First-principles data

At the r²SCAN level, Nb5WMo6 (space group Immm) shows a bare intraband plasma frequency ħω_p of 7.75 eV, a lowest of the three principal unscreened plasma energies of 7.48 eV, a position of the lowest plasmon resonance of 11.01 eV, a plasmonic quality factor −ε1/ε2 at 633 nm of 0.16, a percentage of solar radiation absorbed by an opaque slab of 33 % and a visible light transmittance of a 10 nm film of 20 %.

According to r2SCAN+rVV10, Ba2Se3S (space group P1) has a Pugh's ductility index (B/G) of 2.77, a longitudinal sound velocity of 3.39 km s⁻¹, a shear wave velocity of 1.67 km s⁻¹, an average speed of sound of 1.88 km s⁻¹, a TD of 176 K and a lower limit of lattice thermal conductivity of 0.37 W m⁻¹ K⁻¹.

According to r²SCAN, Ti2Nb2Co (space group I4/mmm) has an average Bader charge of Ti of 1.06 e, an average Bader charge of Nb of -0.37 e and an average Bader charge of Co of -1.38 e.

At the r²SCAN level, CaLa2O4 (space group Fd-3m) shows a band gap pressure coefficient of -3.3 meV/GPa, a calculated volume deformation potential of the band gap aV of 0.32 eV, a calculated volume deformation potential of the minimum direct band gap of 0.25 eV and a bulk modulus of elasticity of 96.0 GPa.